r2SCAN+rVV10//rev-vdW-DF2 gives the reaction CH2CH(CH2)NH* → CH2CH(CH2)N* + H* on Al-terminated NiAl(100) (remark: not checked against measurements) a reaction energy (each species adsorbed separately) of 0.40 eV. r2SCAN+rVV10//rev-vdW-DF2 gives Si(CH3)3(OC(CH3)(CHC(CH3)(O)))* → Si(CH3)2(OC(CH3)(CHC(CH3)(O)))* + CH3* on the Co(0001) surface (remark: not checked against measurements; its magnetic state may differ from rev-vdW-DF2's) a reaction energy (each species adsorbed separately) of -0.25 eV. r2SCAN+rVV10 gives the reaction B-O + HBr → B-Br + H-O of one molecule with one B-O bond in BPSG dielectric containing three boron and two phosphorus atoms per 14 silicon atoms (represented by Si28B6P4O75) (at one 1.35 Å bond picked as typical, with the attacked B bonded to 3 O, and the leaving O to 1 B and 1 Si at an angle of 142° to the bond) (remark: this method missed its lab check on reaction energies; the glass is a bond-switching model) a reaction energy (from the free gas and the empty glass, negative if favourable) of 0.80 eV. rev-vdW-DF2 gives the reaction ZrCp2Cl2* + H* → ZrCp2Cl* + HCl* on Al-terminated D023-ZrAl3(110) (remark: this method puts whole depositions too far uphill) a reaction energy (each species adsorbed separately) of 1.31 eV. rev-vdW-DF2 predicts that the elementary step SiH2Cl2* → SiHCl2* + H* on the Si termination of TaSi2(10-12) at 7.9 nm⁻² Br precoverage (1.53 nm² cell) (remark: not checked against measurements; the surface itself rearranges; an adsorbed state may be short-lived; it may split as it lands; the layer rearranges into a higher form than its reference, and a lower one may exist; the layer has a lower arrangement that the search missed; may include a further rebuilding of the surface) has a reaction energy (each species adsorbed separately) of 0.53 eV. RPBE//r2SCAN+rVV10 gives the etch step (*Ge)2(*GeH)GeF + F(g) → (*Ge)2GeF2 + *GeH• (F• breaking the Ge-Ge dimer bond) on (2×1)-reconstructed Ge(100) carrying one H on every dimer atom (1.28 nm² cell) (remark: not checked against measurements) a reaction energy (from the separated reactants to the product) of -3.08 eV. ωB97M-V//r2SCAN+rVV10 gives the ligand transfer F* + AlCl2(CH3) → Cl* + AlFCl(CH3), which hands Cl to a top Mg atom (originally bonded to 5 F) on MgF2(110) (1.58 nm² cell) (remark: not checked against measurements; the ligand ends on another atom) a reaction energy (from the most strongly bound state found to the separated products) of 2.51 eV. rev-vdW-DF2 predicts that the reaction SiCl4* → SiCl3* + Cl* on Si-terminated PtSi(011) (axes b < a < c) precovered with 5.1 Cl per nm² (1.58 nm² cell) (remark: not checked against measurements; the surface itself rearranges; the layer rearranges into a higher form than its reference, and a lower one may exist) has a reaction energy (each species adsorbed separately) of 1.21 eV. rev-vdW-DF2//r2SCAN+rVV10 predicts that the reaction H* + H* → H2(g) (recombinative desorption) at two bonded surface atoms (Ga-H and N-H) on otherwise clean GaN(10-10) under −1.5% in-plane strain (1.28 nm² cell) (remark: not checked against measurements) has a reaction energy (to the separated products) of 1.78 eV, a reaction energy (to the adsorbed products, before desorption) of 1.67 eV and a desorption energy of the gaseous product of 0.12 eV. rev-vdW-DF2 gives the Langmuir–Hinshelwood step NiCl2* + BH2* → NiCl* + BH2Cl* on Ni(111) (remark: this method puts whole depositions too far uphill) a reaction energy (each species adsorbed separately) of 0.49 eV. rev-vdW-DF2 predicts that the reaction Ni(cyclo[C(CHCH3)CHCHCHCH])* → Ni* + cyclo[C(CHCH3)CHCHCHCH]* on Ni-terminated δ-Ni2Si(100) (axes b < a < c) precovered with 15.3 Si per nm² (1.05 nm² cell) (remark: this method puts whole depositions too far uphill) has a reaction energy (each species adsorbed separately) of 0.06 eV. r2SCAN+rVV10//rev-vdW-DF2 predicts that the reaction CH3CHCHCH2* → CH2CHCHCH2* + H* on Ir(100) (remark: not checked against measurements) has a reaction energy (each species adsorbed separately) of -0.76 eV.